* cleavage of the Si–Ge bond by aqueous HF2⁻ in the SiH2(OH)-Ge(SiH3)3 cluster model of SiGe, 3 further explicit waters, etchant at 1 mol/L, associative path: LC-ωPBE-D3(BJ)/SMD//B3LYP-D4 (remark: this method missed its lab check; in ωB97M-V/SMD it lies below a neighboring minimum, so is no barrier from that side; the vibrations don't confirm a saddle) Gibbs free energy of TS2 (Si–Ge bond cleavage) relative to the separated reactants at 25 °C 52.9 kJ/mol
* cleavage of the Si–N bond of the silicon nitride cluster model Si(NHSiH3)(NH2)2-NHSiH3 by HF in aqueous solution, 3 further explicit waters, etchant at 1 mol/L, associative path: ωB97M-V/C-PCM//B3LYP-D4 (remark: this method missed its lab check; in ωB97M-V/SMD it lies below a neighboring minimum, so is no barrier from that side) Gibbs free energy of TS2 (2 H transfers) relative to the separated reactants at 25 °C 23.8 kJ/mol, Gibbs free energy of TS3 (H transfer) relative to the separated reactants at 25 °C 30.0 kJ/mol, Gibbs free energy of the fourth transition state (Si-N bond cleavage) relative to the separated reactants at 25 °C -0.7 kJ/mol
* Ge–H bond-breaking reaction of GeH(SiH3)F–H, a cluster model for SiGe, with OH⁻(aq), 3 further explicit waters, etchant at 1 mol/L, associative path: PBE0-D3(BJ)/SMD//B3LYP-D4 (remark: this method missed its lab check; no saddle was found, so a constrained structure stands in for it; in ωB97M-V/SMD it lies below a neighboring minimum, so is no barrier from that side) Gibbs free energy of TS2 (Ge–H bond cleavage) relative to the separated reactants at 25 °C 83.0 kJ/mol
* aqueous cleavage of the B-O bond of B(OH)2-OSi(OH)3 (a cluster model of borosilicate glass) by HF with HCl, 3 further explicit waters, etchant at 1 mol/L, its parts already together, associative path: ωB97M-V/C-PCM//B3LYP-D4 (remark: this method missed its lab check; in ωB97M-V/SMD it lies below a neighboring minimum, so is no barrier from that side) TS2 free energy referenced to the free reactants (H-transfer step, T = 25 °C) 20.1 kJ/mol
* silicon nitride wet-etch step in which water, aided by HF, cleaves the Si-N bond of the model cluster Si(NH2)2(OH)-NHSiH3 in aqueous solution, 3 further explicit waters, etchant at 1 mol/L, associative path: LC-ωPBE-D3(BJ)/SMD//B3LYP-D4 (remark: this method missed its lab check; in ωB97M-V/SMD it lies below a neighboring minimum, so is no barrier from that side) TS2 free energy referenced to the free reactants (H-transfer step, T = 25 °C) -7.4 kJ/mol
* hydrolysis of the Si–N bond in the silicon nitride cluster model SiF3-NH2 by water in aqueous solution, 3 further explicit waters, in pure water, associative path: ωB97M-V/SMD//B3LYP-D4 (remark: this method missed its lab check; in ωB97M-V/SMD it lies below a neighboring minimum, so is no barrier from that side) TS2 free energy referenced to the free reactants (H-transfer step, T = 25 °C) 15.6 kJ/mol, Gibbs energy ΔG of transition state 3 (involving 2 hydrogen transfers) at 25 °C referenced to the reactants at infinite separation 13.1 kJ/mol
* HF2⁻-mediated Si–O bond scission in aqueous Si(OH)3-OSn(OH)3 (a molecular model of tin silicate), 3 further explicit waters, etchant at 1 mol/L, associative path: PBE0-D3(BJ)/SMD//B3LYP-D4 (remark: this method missed its lab check; in ωB97M-V/SMD it lies below a neighboring minimum, so is no barrier from that side; includes the metal's uptake of water; the metal may hold too few waters; forms with a further bridge, which can be much lower, were left out) TS2 free energy referenced to the free reactants (H-transfer step, T = 25 °C) -10.6 kJ/mol
* Si–O bond cleavage in the silicon oxynitride cluster model Si(NH2)3-OSiH3 by H3PO4 in aqueous solution, 3 further explicit waters, etchant at 1 mol/L, associative path: ωB97M-V/C-PCM//B3LYP-D4 (remark: this method missed its lab check; in ωB97M-V/SMD it lies below a neighboring minimum, so is no barrier from that side) Gibbs free energy of TS2 (2 H transfers) relative to the separated reactants at 25 °C 20.1 kJ/mol
* cleavage of the Ga–As bond by aqueous OH⁻ in the Ga(OH)2(H2O)-AsH2 cluster model of GaAs, 1 further explicit water, etchant at 1 mol/L, hydrolysis: LC-ωPBE-D3(BJ)/SMD//B3LYP-D4 (remark: this method missed its lab check; in ωB97M-V/SMD it lies below a neighboring minimum, so is no barrier from that side; includes the metal's uptake of water; the metal may hold too few waters; with so few waters the separated reactants lie too high, so the etchant seems too reactive) TS2 free energy referenced to the free reactants (H-transfer step, T = 25 °C) 5.6 kJ/mol
* the aqueous oxidation of the Si-H bond of SiH2F-H by HO2⁻, 3 further explicit waters, etchant at 1 mol/L, multistep oxidation: ωB97M-V/SMD//B3LYP-D4 (remark: this method missed its lab check; probably too high, as this functional overestimates saddles with a long O-O bond) ΔG‡ of TS2 for H transfer with O–H formation, Si–H cleavage and O–O cleavage at 25 °C, measured from the separated reactants 37.2 kJ/mol
* Si–C bond cleavage in the SiC or SiCO cluster model Si(CH2SiH3)2(OH)-CH2SiH3 by HF in aqueous solution, 3 further explicit waters, etchant at 1 mol/L, dissociative path: LC-ωPBE-D3(BJ)/SMD//B3LYP-D4 (remark: this method missed its lab check; no saddle was found, so a constrained structure stands in for it; in ωB97M-V/SMD it lies below a neighboring minimum, so is no barrier from that side) Gibbs free energy of TS2 (Si–C bond cleavage with H transfer) relative to the separated reactants at 25 °C 144.4 kJ/mol
* aqueous cleavage of the B-O bond of B(OH)2-OSi(OH)3 (a cluster model of borosilicate glass) by water (helped by NH4⁺), 3 further explicit waters, etchant at 1 mol/L, associative path: r2SCAN-D4/SMD//B3LYP-D4 (remark: this method missed its lab check; in ωB97M-V/SMD it lies below a neighboring minimum, so is no barrier from that side) TS2 free energy referenced to the free reactants (H-transfer step, T = 25 °C) 34.2 kJ/mol
* Hf–N bond breaking by HF(aq) aided by H3O⁺(aq) at an oxidized hafnium nitride surface (cluster model: Hf(OH)3-NHHf(OH)3), 3 further explicit waters, etchant at 1 mol/L, its parts already together, a path on which the metal first binds the new group: ωB97M-V/C-PCM//B3LYP-D4 (remark: this method missed its lab check; no saddle was found, so a constrained structure stands in for it; includes the metal's uptake of water; the metal may hold too few waters; forms with a further bridge, which can be much lower, were left out) Gibbs free energy of TS2 (Hf–N bond cleavage) relative to the separated reactants at 25 °C -197.9 kJ/mol
* the aqueous cleavage of the Si-O bond of Si(OH)2(O⁻)-OSiH3 (a cluster model of SiO2 in an alkali) by water (helped by H3PO4), 3 further explicit waters, etchant at 1 mol/L, associative path: LC-ωPBE-D3(BJ)/SMD//B3LYP-D4 (remark: this method missed its lab check; in ωB97M-V/SMD it lies below a neighboring minimum, so is no barrier from that side) TS2 free energy referenced to the free reactants (H-transfer step, T = 25 °C) -9.9 kJ/mol, Gibbs free energy of TS3 (H transfer) relative to the separated reactants at 25 °C -8.8 kJ/mol
* the aqueous cleavage of the Si-O bond of Si(OSiH3)(OH)2-OSiH3 (a cluster model of SiO2) by HF, 3 further explicit waters, etchant at 1 mol/L, associative path: r2SCAN-D4/SMD//B3LYP-D4 (remark: this method missed its lab check; in ωB97M-V/SMD it lies below a neighboring minimum, so is no barrier from that side) TS2 free energy referenced to the free reactants (H-transfer step, T = 25 °C) 35.0 kJ/mol
* the aqueous cleavage of the Ge-O bond of Ge(OH)3-OGe(OH)3 (a cluster model of GeO2) by H2SO4, 3 further explicit waters, etchant at 1 mol/L, its parts already together, associative path: r2SCAN-D4/SMD//B3LYP-D4 (remark: this method missed its lab check; in ωB97M-V/SMD it lies below a neighboring minimum, so is no barrier from that side) TS2 free energy referenced to the free reactants (H-transfer step, T = 25 °C) 21.5 kJ/mol, Gibbs free energy of TS3 (H transfer) relative to the separated reactants at 25 °C 20.9 kJ/mol, Gibbs free energy of the fourth transition state (Ge-O bond cleavage) relative to the separated reactants at 25 °C 25.8 kJ/mol
* cleavage of the Si–C bond in SiF3-CH3, a molecular model of low-k organosilicate glass, by the HF2⁻ ion in water, 2 further explicit waters, etchant at 1 mol/L, associative path: DLPNO-CCSD(T)/CBS//B3LYP-D4 plus ωB97M-V/SMD solvation (remark: this method missed its lab check; in ωB97M-V/SMD it lies below a neighboring minimum, so is no barrier from that side) G_rel of the second TS (H transfer and Si–F bond formation, 25 °C, zero at the isolated reactants) 49.0 kJ/mol
* H3O⁺-assisted cleavage of the Si–O bond by HF in water for the Si(OH)2F-OSiH3 cluster model of SiO2, 3 further explicit waters, etchant at 1 mol/L, its parts already together, associative path: LC-ωPBE-D3(BJ)/SMD//B3LYP-D4 (remark: this method missed its lab check; in ωB97M-V/SMD it lies below a neighboring minimum, so is no barrier from that side) TS2 free energy referenced to the free reactants (H-transfer step, T = 25 °C) 30.6 kJ/mol
* hydrolysis of the Si–O bond in the SiO2 cluster model SiF3-OSi(OH)3 by H2O in aqueous solution, 3 further explicit waters, in pure water, associative path: PBE0-D3(BJ)/SMD//B3LYP-D4 (remark: this method missed its lab check; in ωB97M-V/SMD it lies below a neighboring minimum, so is no barrier from that side) TS2 free energy referenced to the free reactants (H-transfer step, T = 25 °C) 2.0 kJ/mol
* aqueous-phase Si–Ge bond scission by OH⁻ in the Si(OSiH3)2(GeH3)-GeH3 model cluster for SiGe under native oxide, 3 further explicit waters, etchant at 1 mol/L, associative path: r2SCAN-D4/SMD//B3LYP-D4 (remark: this method missed its lab check; in ωB97M-V/SMD it lies below a neighboring minimum, so is no barrier from that side) Gibbs free energy of TS2 (Si–Ge bond cleavage) relative to the separated reactants at 25 °C -2.7 kJ/mol
* Si–O bond cleavage in Si(OH)3-OSiH3 (a cluster model of SiO2) by HF in aqueous solution, 3 further explicit waters, etchant at 1 mol/L, associative path: PBE0-D3(BJ)/SMD//B3LYP-D4 (remark: this method missed its lab check; in ωB97M-V/SMD it lies below a neighboring minimum, so is no barrier from that side) TS2 free energy referenced to the free reactants (H-transfer step, T = 25 °C) 40.1 kJ/mol, G(TS3, Si-O breaking) − ΣG(isolated reactants) at 25 °C 44.7 kJ/mol
* H3O⁺-assisted cleavage of the Ge–O bond by HF in water for the GeCl3-OGeH3 cluster model of GeO2, 3 further explicit waters, etchant at 1 mol/L, its parts already together, associative path: LC-ωPBE-D3(BJ)/SMD//B3LYP-D4 (remark: this method missed its lab check; in ωB97M-V/SMD it lies below a neighboring minimum, so is no barrier from that side) TS2 free energy referenced to the free reactants (H-transfer step, T = 25 °C) 39.9 kJ/mol
* hydrolysis of the Ga–P bond in the GaP cluster model GaCl2(H2O)-PH2 by H2O in aqueous solution, 3 further explicit waters, in pure water, hydrolysis: LC-ωPBE-D3(BJ)/SMD//B3LYP-D4 (remark: this method missed its lab check; in ωB97M-V/SMD it lies below a neighboring minimum, so is no barrier from that side; includes the metal's uptake of water; the metal may hold too few waters) Gibbs free energy of TS2 (Ga–P bond cleavage) relative to the separated reactants at 25 °C 8.8 kJ/mol
* cleavage of the Si–N bond by aqueous HF2⁻ in the Si(OH)3-NHBH2 cluster model of SiBN, 3 further explicit waters, etchant at 1 mol/L, associative path: PBE0-D3(BJ)/SMD//B3LYP-D4 (remark: this method missed its lab check; in ωB97M-V/SMD it lies below a neighboring minimum, so is no barrier from that side) TS2 free energy referenced to the free reactants (H-transfer step, T = 25 °C) 66.4 kJ/mol
* aqueous cleavage of the Si-O bond of Si(CH2Cl)(OH)2-OSiH3 (a cluster model of a low-k film or a silane's monolayer) by HF, 3 further explicit waters, etchant at 1 mol/L, associative path: r2SCAN-D4/SMD//B3LYP-D4 (remark: this method missed its lab check; in ωB97M-V/SMD it lies below a neighboring minimum, so is no barrier from that side) TS2 free energy referenced to the free reactants (H-transfer step, T = 25 °C) 38.4 kJ/mol, G(TS3, Si-O breaking) − ΣG(isolated reactants) at 25 °C 41.8 kJ/mol
* aqueous cleavage of the Ge-S bond of Ge(OH)3-SGeH3 (a cluster model of sulfur-passivated germanium) by HCl, 3 further explicit waters, etchant at 1 mol/L, its parts already together, associative path: LC-ωPBE-D3(BJ)/SMD//B3LYP-D4 (remark: this method missed its lab check; in ωB97M-V/SMD it lies below a neighboring minimum, so is no barrier from that side) Gibbs free energy of TS2 (Ge–S bond cleavage) relative to the separated reactants at 25 °C 70.0 kJ/mol
* cleavage of the Si–N bond of the silicon nitride cluster model Si(NH2)3-N(SiH3)2 by NH3 in aqueous solution, 3 further explicit waters, etchant at 1 mol/L, associative path: ωB97M-V/C-PCM//B3LYP-D4 (remark: this method missed its lab check; in ωB97M-V/SMD it lies below a neighboring minimum, so is no barrier from that side) free energy of the second transition state (formation of the Si–N bond) relative to the isolated reactants at 25 °C 74.6 kJ/mol
* aqueous cleavage of the Ge-H bond of GeH(GeH3)2-H (a cluster model of germanium) by water (helped by ethylenediamine), 3 further explicit waters, etchant at 1 mol/L, associative path: ωB97M-V/C-PCM//B3LYP-D4 (remark: this method missed its lab check; no saddle was found, so a constrained structure stands in for it) Gibbs free energy of TS2 (Ge–H bond cleavage) relative to the separated reactants at 25 °C 162.7 kJ/mol
* reaction of HF with the Si(OH)2O(SiH2O)2 ring (a cluster representing strained SiO2) in water that breaks the Si–O bond of Si(OH)2-O, 3 further explicit waters, etchant at 1 mol/L, associative path: ωB97M-V/SMD//B3LYP-D4 (remark: this method missed its lab check; in ωB97M-V/SMD it lies below a neighboring minimum, so is no barrier from that side) Gibbs energy of the Si–O cleavage/H-transfer transition state TS2 at 25 °C relative to the reactants at infinite separation 45.8 kJ/mol
* the aqueous cleavage of the Si-N bond of Si(NH2)3-NHCH3 (a cluster model of SiCN) by OH⁻, 3 further explicit waters, etchant at 1 mol/L, associative path: ωB97M-V/SMD//B3LYP-D4 (remark: this method missed its lab check; in ωB97M-V/SMD it lies below a neighboring minimum, so is no barrier from that side) TS2 free energy referenced to the free reactants (H-transfer step, T = 25 °C) 44.4 kJ/mol, G(TS3, Si-N breaking) − ΣG(isolated reactants) at 25 °C 18.7 kJ/mol
* Si–Ge bond cleavage in Si(GeH3)(OH)2-GeH3 (a cluster model of SiGe) by NH3 in aqueous solution, 3 further explicit waters, etchant at 1 mol/L, associative path: PBE0-D3(BJ)/SMD//B3LYP-D4 (remark: this method missed its lab check; in ωB97M-V/SMD it lies below a neighboring minimum, so is no barrier from that side; the vibrations don't confirm a saddle) Gibbs free energy of TS2 (Si–Ge bond cleavage) relative to the separated reactants at 25 °C 71.2 kJ/mol
* the aqueous cleavage of the Si-O bond of Si(OH)2-O in the ring Si(OH)2O(SiH2O)3 (a cluster model of SiO2) by water, 3 further explicit waters, in pure water, associative path: PBE0-D3(BJ)/SMD//B3LYP-D4 (remark: this method missed its lab check; in ωB97M-V/SMD it lies below a neighboring minimum, so is no barrier from that side) Gibbs free energy of TS2 (2 H transfers) relative to the separated reactants at 25 °C 75.0 kJ/mol, Gibbs energy of the third activated complex (breaking of the Si-O bond and transfer of H) minus that of the separated reactants at 25 °C 84.3 kJ/mol